- BaFe2Nb2(PO4)6 (space group P2_1/c): r²SCAN+U average net Bader charge per Ba atom 1.71 e, average net Bader charge per Fe atom 2.10 e, average net Bader charge per Nb atom 3.03 e, average net Bader charge per P atom 3.91 e, average net Bader charge per O atom -1.48 e
- Ta6Ga5 (space group P6_3/mmc): r2SCAN 5d orbital population per Ta atom (occupied states) 4.0, band center ε_5d − EF of occupied Ta states -2.21 eV, 4s orbital population per Ga atom (occupied states) 1.1, band center ε_4s − EF of occupied Ga states -6.90 eV, 4p orbital population per Ga atom (occupied states) 2.3, band center ε_4p − EF of occupied Ga states -3.07 eV
- MnFe2 (space group I4/mmm): r2SCAN ρλ figure of merit along the worst transport axis 75.4 ×10⁻¹⁶ Ω m²
- Sc2RhPd5 (space group Pbam): r2SCAN average net Bader charge per Sc atom 1.65 e, average net Bader charge per Rh atom -0.57 e, average net Bader charge per Pd atom -0.54 e
- TlAlW2O8 (space group P-3m1): HSE06 computed smallest valence-to-conduction band separation at the same k-point 6.18 eV, computed E_gap with SO coupling 5.94 eV, computed smallest direct gap including spin–orbit coupling (SOC) 6.04 eV
- TiNiP (space group Pnma): r2SCAN elastic modulus c44 126 GPa, elastic modulus c55 99.4 GPa, elastic modulus c66 108 GPa
- La6Zn5In (space group Cmmm): r2SCAN avg. Bader vol. (La) 26.0 Å3, avg. Bader vol. (Zn) 27.4 Å3, avg. Bader vol. (In) 34.3 Å3
- PaOI (space group R-3m): r²SCAN+rVV10 conduction-band effective mass 4.50 m_e
- Sr8In2Si (space group Immm): r2SCAN on-site magnetic moment m_Si -0.06 Bohr magnetons
- LaCeGeSi (space group Amm2): r2SCAN La 5d projected DOS at the Fermi level (states/eV per La atom) 0.68, La 4f projected DOS at the Fermi level (states/eV per La atom) 0.066, Ce 5d projected DOS at the Fermi level (states/eV per Ce atom) 0.71, Ce 4f projected DOS at the Fermi level (states/eV per Ce atom) 0.54, Ge 4s projected DOS at the Fermi level (states/eV per Ge atom) 0.011, Ge 4p projected DOS at the Fermi level (states/eV per Ge atom) 0.18
- C10H20I2N2O2Si2 (space group P2_1/c): r²SCAN+rVV10 E_f -0.30 eV/atom
- Li2CaSiSe4 (space group I-42m): r2SCAN electron density-of-states effective mass 0.42 m_e, effective conduction band density of states (300 K) 6.8e+18 cm⁻³, energy separation between the two lowest conduction bands 1.46 eV, hole mass 0.63 m_e, density-of-states mass md* for holes 0.64 m_e, 300 K effective density of valence-band states NV 1.3e+19 cm⁻³
- Y6Ge2TeS3 (space group C2/m): r2SCAN computed band gap 0.00 eV
- PaZrBr5 (space group P2_1/m): r²SCAN+rVV10 6d orbital population per Pa atom (occupied states) 2.3, band center ε_6d − EF of occupied Pa states -3.88 eV, 5f orbital population per Pa atom (occupied states) 1.9, band center ε_5f − EF of occupied Pa states -1.20 eV, 4d orbital population per Zr atom (occupied states) 2.8, band center ε_4d − EF of occupied Zr states -3.42 eV
- AgZn2Al (space group Pmm2): r2SCAN computed band gap 0.00 eV
- BaRhNbO6 (space group C2): r2SCAN EFG Vzz (Rh) 10.3 ×10²¹ V/m², EFG asymmetry parameter η at the Rh site 0.15, EFG Vzz (Nb) 8.07 ×10²¹ V/m², EFG asymmetry parameter η at the Nb site 0.40, absolute value of eQV_zz/h at the niobium nucleus 62.4 MHz, maximum niobium nuclear quadrupole resonance (NQR) frequency 10.3 MHz